DFT results

| Crystal | System | Method | Remark | Contact hyperfine parameter for O-17 [MHz] | ¹⁷O HFC tensor principal value of least magnitude [MHz] | Intermediate-magnitude principal value of the ¹⁷O hyperfine tensor [MHz] | ¹⁷O hyperfine coupling A_zz (largest-magnitude principal value) [MHz] |
|---|---|---|---|---|---|---|---|
| reduced-density amorphous InGaZnO4 (ρ = 5.24 g cm⁻³) | O atom (neighbours Ga at 1.79 Å (which has 3 O), Zn at 2.03 Å (4 O), In at 2.14 Å (3 O); 2.65 Å from the defect) at an O vacancy holding one H (charge 0; as H on metal; the missing O was bonded to 2 Ga and 1 Zn; nearest metals Ga at 1.8 Å, Ga at 1.8 Å, In at 3.0 Å, Zn at 3.1 Å and Zn at 4.0 Å) | r²SCAN | not checked against measurements; a learned potential made the glass; this form is never the stable one in HSE06 | -46.9 | -36.4 | -37.0 | -67.4 |